{"formula": "Hf2VPt", "sg": "Fm-3m", "xc": "HSEsol", "computed band gap [eV]": 0.00}
{"formula": "tetragonal beryllium monoxide", "sg": "I4/m", "xc": "DFT-HSE06", "computed band gap [eV]": 8.42, "measured": "BeO (P63mc): band gap = 10.59 eV (ground-state structure, not zinc-blende)"}
{"formula": "cadmium tin diphosphide chalcopyrite", "case": "shear strain of +1.5% between the [110] and [001] directions", "xc": "r2SCAN+D3(BJ)", "computed band gap [eV]": 0.83, "measured": "unstrained CdSnP2 (chalcopyrite, I-42d): band gap = 1.17 eV (298 K, direct)"}
{"formula": "tetragonal copper aluminum dioxide", "sg": "I-42d", "xc": "DFT-HSE06", "remark": "doubtful", "computed band gap [eV]": 1.56}